Calculated properties

crystal	symmetry	case	theory	remark	result
Pb5SnS3TeSe2	#8	-	r²SCAN	-	average distance from Te to its 6 nearest neighbors 3.185 Å; average distance from Se to its 6 nearest neighbors 3.074 Å
KP2BiS6	#4	Br_S (site 2 of 6), 1 in 24	MS-PBEl	doubtful: it includes the strain energy of another functional's geometry	energy of substitution 0.80 eV
Ba2Ca2PBiO	I4mm	neutral Ba vacancy (14-fold site), 35-atom cell	DD-r²SCANH	doubtful	total spin magnetic moment of the cell 2 Bohr magnetons
KCl3	#2	-	mTASK	-	calculated energy gap 3.47 eV
Mg5CaP4 (11-20) surface	#164	8.4 Å film	GGA-PBEsol	-	ionization potential 4.40 eV
BiKSeTe	#160	Sb_Se, 1 in 7	PET-OMat-S (machine-learned potential)	-	energy of substitution 1.87 eV
Au3Cu	R-3m	(11-20) surface, 8.5 Å film	DFT-LDA	-	DOS near EF (about ±0.2 eV) 0.312 states/eV per atom
BaPd2Ag4	I4/mmm	neutral Pd vacancy, 28-atom cell, from the pure elements	r²SCAN	-	defect formation enthalpy ΔHf 1.58 eV
CuFeO3	#148	neutral Cu_Fe, 40-atom cell, from the pure elements	GGA-PBEsol	not the ground state	defect formation enthalpy ΔHf 2.68 eV
AgAuHf	#123	-	vdW-DF	doubtful: it includes the strain energy of another functional's geometry	ΔEf -0.21 eV/atom
Al2IrCr	#225	neutral Cr_Ir, 32-atom cell	r²SCAN	-	DOS near EF (about ±0.4 eV) 0.225 states/eV per atom; spin polarisation of the electronic states near the Fermi level 0.18 %; total spin magnetic moment of the cell 25.84 Bohr magnetons; largest local magnetic moment (spin contribution) 3.167 Bohr magnetons
Au3PdHf2 (110) surface	#99	4.9 Å film	HSE	doubtful: it includes the strain energy of another functional's geometry	specific surface energy 1.43 J m-2
Ge2As2Te5	#164	Nb_As, 1 in 8	HLE17	-	total spin magnetic moment of the cell 2 Bohr magnetons; largest local magnetic moment (spin contribution) 1.663 Bohr magnetons
Ba6PtAs2	C2/m	(010) surface, 4.6 Å film	HSE	-	ionization potential 2.32 eV
GaNbZr (100) surface	#139	5.7 Å film	r²SCAN+SOC	-	DOS near EF (about ±0.2 eV) 1.192 states/eV per atom
RhNb14Ta	#123	neutral Vac_Nb (site 5 of 5), 32-atom cell, from the pure elements	r²SCAN	-	defect formation enthalpy ΔHf 3.13 eV
Co2AsTe2	P63/mmc	sheet, 1 layer	HSE06+D3(BJ)	doubtful: it includes the strain energy of another functional's geometry	ΔEf -0.11 eV/atom
tetragonal Fe2B	I4/mcm	Au substituting for Fe, 1 in 16	HSE	doubtful: it includes the strain energy of another functional's geometry	energy of substitution 1.75 eV
TcCs2Br6	-	(110)-oriented film, about 11 Å thick (on the ordered crystal's own axes)	HSE03	doubtful: the run may have ended in a false, metastable or unconverged electronic or spin state	work function 5.72 eV
Sr4GeTeI2	#10	neutral Ge_I (site 1 of 2), 32-atom cell	r²SCAN	doubtful: the moment doesn't fit the electron count, so bands are partly filled on this k-mesh	total spin magnetic moment of the cell 2 Bohr magnetons; largest local magnetic moment (spin contribution) 0.683 Bohr magnetons
Sn3Pb3Se2Te4	#8	neutral Vac_Pb (site 1 of 3), 36-atom cell	r²SCAN	-	calculated max. energy gap near EF 0.556 eV; calculated gap between the highest occupied and lowest unoccupied levels 0.000 eV
Ag2V3S6Te	P-62m	(10-10) surface, 4.7 Å film	r²SCAN	-	work function 5.13 eV
In2Hf	-	(010)-oriented film, about 14 Å thick, with Sn for the outermost In	HSE	-	calculated energy gap 0.00 eV
Al2GaN2As	#1	-	optB86b-vdW	-	DOS near EF (about ±0.4 eV) 0.064 states/eV per atom
AlBN2 (100) surface	#115	12.6 Å film	DFT-LDA	-	ionization potential 5.88 eV
AlZnAsS (11-20) surface	#160	7.8 Å film	HSE	-	calculated energy gap 2.79 eV
AlYO3	#62	W_Al, 1 in 8	GGA-PBEsol	doubtful: differences from other cells or methods may come from unequal k-meshes, smearings or other settings	largest local magnetic moment (spin contribution) 1.393 Bohr magnetons
In3GaAl2P6	Cm	neutral Al vacancy (site 1 of 2), 36-atom cell, from the pure elements	r²SCAN	-	defect formation enthalpy ΔHf 4.42 eV
Cd3Mg2STe4 (010) surface	#8	4.5 Å film	WC	-	electron affinity χ 3.22 eV
Pd6FeHf	#123	neutral Pd_Hf, 32-atom cell, from the pure elements	MACE-MPA-0 (machine-learned potential)	-	defect formation enthalpy ΔHf 3.36 eV
As2O3	-	two-dimensional (2D) nanosheet	WC	-	electron affinity χ 2.11 eV
Co3N	#182	Mn_Co, 1 in 18	BEEF-vdW	-	DOS near EF (about ±0.4 eV) 1.199 states/eV per atom; spin polarisation of the electronic states near the Fermi level -45.03 %; total spin magnetic moment of the cell 17.39 Bohr magnetons; largest local magnetic moment (spin contribution) 2.435 Bohr magnetons